Computed values

(2×1)-reconstructed Si(100) surface with one Si–OH and one Si–H per dimer, all Si–OH on the same side of the row, N atom (in a molecule with no bond to the surface; bonded to 2 N; accepting an H bond from O) of intact adsorbed benzotriazole, at a coverage of 0.85/nm² by r2SCAN ΔSCF on r2SCAN+rVV10 geometries (remark: not checked against measurements; the surface is metastable, as it has a lower form) -> initial-state part of the N 1s shift (relative to N bonded to 2 N in gaseous benzotriazole) 1.06 eV